monoclinic K4AmO4 (C2/m, monoclinic) was studied in r²SCAN, where its m_e* along b equals 0.69 m₀, its electron effective mass at 2° from the a axis equals 2.2 m₀ and its effective electron mass at 2° to the ab-plane normal equals 14 m₀. Within r²SCAN+U, hexagonal Co3TeO8 (P6_3mc, hexagonal) is found to have an effective mass of conduction electrons within the a–b plane of 10 m₀ and an electron effective mass m_e* along the c direction of 15 m₀. Within r²SCAN, monoclinic Ce2NpHfN6 (P2_1/c, monoclinic) is found to have a m_e* along b of 34 m₀ and an electron mass in a direction 15° away from the perpendicular to the b–c plane of 49 m₀. rhombohedral Cs2LiRh3F12 (R-3m, rhombohedral) was studied in r²SCAN, where its effective mass of conduction electrons within the a–b plane equals 4.5 m₀. Within r²SCAN, orthorhombic Cu3VSe2S2 (Cmm2, orthorhombic) is found to have an a-axis electron effective mass of 2.0 m₀, a m_e* along b of 2.1 m₀ and an electron effective mass m_e* along the c direction of 2.3 m₀. monoclinic Na3YPu2S6 (C2/m, monoclinic) was studied in r²SCAN, where its m_e* along b equals 9.2 m₀ and its a-axis electron effective mass equals 9.7 m₀. triclinic CaLaFeVO6 (P1, triclinic) was studied in r²SCAN+U, where its effective mass of electrons at an angle of 3° to [1−10] equals 1.7 m₀, its effective mass of electrons at an angle of 3° to [110] equals 3.1 m₀ and its conduction-band effective mass normal to the (001) plane equals 13 m₀. CoAl2Cr3S8 (R3m) was studied in r²SCAN, where its effective mass of conduction electrons within the a–b plane equals 1.1 m₀ and its electron effective mass m_e* along the c direction equals 9.6 m₀. orthorhombic AgCuHgI4 (P222, orthorhombic) was studied in r²SCAN+rVV10, where its a-axis electron effective mass equals 0.27 m₀, its m_e* along b equals 0.29 m₀ and its electron effective mass m_e* along the c direction equals 0.29 m₀. Within r²SCAN+rVV10, triclinic C28H20N2 (P-1, triclinic) is found to have an effective mass of electrons at an angle of 15° to [01−1] of 1.7 m₀, an electron effective mass at 9° from the a axis of 3.9 m₀ and an effective mass of electrons at an angle of 4° to [1−1−1] of 16 m₀. monoclinic Cs2U3TaO12 (C2/m, monoclinic) was studied in r²SCAN+U, where its m_e* along b equals 12 m₀. tetragonal Na2TlGaSe4 (I-42m, tetragonal) was studied in r²SCAN+rVV10, where its effective mass of conduction electrons within the a–b plane equals 1.2 m₀ and its electron effective mass m_e* along the c direction equals 0.29 m₀. Within r²SCAN+rVV10, CsNaNbBr6 (P-31c) is found to have an effective mass of conduction electrons within the a–b plane of 3.0 m₀ and an electron effective mass m_e* along the c direction of 10 m₀. TlSnSbO6 (P42nm) was studied in r²SCAN, where its effective mass of conduction electrons within the a–b plane equals 0.18 m₀ and its electron effective mass m_e* along the c direction equals 0.16 m₀. Within r²SCAN, CuZnP2O7 (P21/c) is found to have a m_e* along b of 5.1 m₀ and an a-axis electron effective mass of 24 m₀. tetragonal InTiIrO6 (P4_2nm, tetragonal) was studied in r²SCAN, where its effective mass of conduction electrons within the a–b plane equals 2.2 m₀ and its electron effective mass m_e* along the c direction equals 3.2 m₀. orthorhombic GeB2S4 (Cccm, orthorhombic) was studied in r²SCAN, where its electron effective mass m_e* along the c direction equals 0.70 m₀, its m_e* along b equals 0.92 m₀ and its a-axis electron effective mass equals 1.2 m₀. monoclinic Ba3SrU2O9 (C2, monoclinic) was studied in r²SCAN+U, where its a-axis electron effective mass equals 4.8 m₀ and its m_e* along b equals 4.8 m₀. Within r²SCAN, trigonal CaScIO6 (P-31c, trigonal) is found to have an effective mass of conduction electrons within the a–b plane of 0.77 m₀ and an electron effective mass m_e* along the c direction of 1.7 m₀. Within r²SCAN, Li3Mn2USe6 (C2/m) is found to have an effective mass of electrons at an angle of 7° to [101] of 1.3 m₀, a m_e* along b of 3.9 m₀ and an effective mass of electrons at an angle of 8° to [10−1] of 5.1 m₀. Within r²SCAN, PbSO3 (Pnma) is found to have a m_e* along b of 0.82 m₀, an electron effective mass m_e* along the c direction of 1.1 m₀ and an a-axis electron effective mass of 1.7 m₀. rhombohedral SrNi3(CO3)4 (R32, rhombohedral) was studied in r²SCAN+U, where its effective mass of conduction electrons within the a–b plane equals 6.5 m₀ and its electron effective mass m_e* along the c direction equals 18 m₀. Within r²SCAN, Ba2ScV3O11 (P21/c) is found to have a m_e* along b of 3.8 m₀, an electron m* at 2° relative to the c axis of 9.2 m₀ and an electron mass in a direction 2° away from the perpendicular to the b–c plane of 19 m₀. monoclinic NaVO2 (C2/m, monoclinic) was studied in r²SCAN+U, where its electron mass in a direction 6° away from the perpendicular to the b–c plane equals 2.1 m₀, its m_e* along b equals 2.7 m₀ and its electron m* at 6° relative to the c axis equals 8.2 m₀. trigonal LiAc3B2O8 (P-3m1, trigonal) was studied in r²SCAN, where its effective mass of conduction electrons within the a–b plane equals 0.87 m₀ and its electron effective mass m_e* along the c direction equals 0.96 m₀. Within r²SCAN+rVV10, tetragonal Cs2NbCl5F (I4mm, tetragonal) is found to have an effective mass of conduction electrons within the a–b plane of 5.9 m₀ and an electron effective mass m_e* along the c direction of 3.1 m₀. monoclinic ferrous hydroxychloride (Fe2(OH)3Cl) (C2/m, monoclinic) was studied in r²SCAN+U, where its effective mass of electrons at an angle of 14° to [10−1] equals 0.43 m₀, its m_e* along b equals 0.46 m₀ and its effective mass of electrons at an angle of 17° to [101] equals 0.51 m₀. Within r²SCAN, monoclinic HoCuW2O8 (P2/c, monoclinic) is found to have a m_e* along b of 2.2 m₀, an effective mass of electrons at an angle of 3° to [10−1] of 2.8 m₀ and an electron mass in a direction 22° away from the perpendicular to the b–c plane of 8.2 m₀. monoclinic C4H7Cl3O (P2_1/c, monoclinic) was studied in r²SCAN+rVV10, where its electron mass in a direction 8° away from the perpendicular to the b–c plane equals 1.1 m₀, its electron m* at 8° relative to the c axis equals 1.3 m₀ and its m_e* along b equals 8.4 m₀. monoclinic SrAl2SnS6 (C2/c, monoclinic) was studied in r²SCAN+rVV10, where its [10−1]-direction electron mass equals 0.23 m₀, its effective electron mass at 23° to the ab-plane normal equals 0.43 m₀ and its m_e* along b equals 0.54 m₀. Cu6OF11 (P1) was studied in r²SCAN, where its electron effective mass at 5° from the a axis equals 1.3 m₀ and its effective electron mass at 5° to the b* axis equals 6.1 m₀. Within r²SCAN, triclinic CaPdO(AsO4) (P-1, triclinic) is found to have an electron m* at 4° relative to the c axis of 0.26 m₀, a conduction-band effective mass at 15° to the b direction of 3.8 m₀ and an electron mass in a direction 7° away from the perpendicular to the b–c plane of 18 m₀.